Sr4Mo3O10 (space group Immm)
functional: r2SCAN+U
bulk modulus: 162 GPa